Calculations on the GaMgNO (100) surface in Pca2₁ (8.4 Å film) with LDA (remark: doubtful: it includes the strain energy of another functional's geometry) yield an E_surf of 1.7 J m-2.
Calculations on ZrNiCuAl in P-6m2 with EAM (force field) yield a lowest Γ-point phonon frequency excluding acoustic modes (imaginary reported as negative) of 88.99 cm^-1.
With LDA, we obtain for a neutral Al-on-Mo antisite in Mo2AlN in P63/mmc (32-atom cell, from the pure elements) (remark: doubtful: it includes the strain energy of another functional's geometry) a formation enthalpy of -0.5 eV.
With r2SCAN, we obtain for the Pd₇Ti (100) surface in I4/mmm (3.9 Å film) a mean nearest-neighbor separation of 2.551 Å, an extent of the slab's atomic coordinates along the surface normal of 3.075 Å and a separation of the closest pair of atoms of 2.438 Å.